LAK on r2SCAN geometries gives an O atom (bonded to 4 Zn; 3.09 Å from the defect) at an O vacancy holding one H (charge +1; as H on metal; the missing O was bonded to 1 In and 2 Zn; nearest metals Zn at 1.8 Å, In at 2.2 Å, Zn at 2.3 Å, In at 2.8 Å and Ga at 3.1 Å) in amorphous InGaZnO₄ generated with a cooling rate of 270 K/ps (remark: such values missed their lab check; a learned potential made the glass; includes a lasting rearrangement of the glass) a C_Q(¹⁷O) of 3.77 MHz.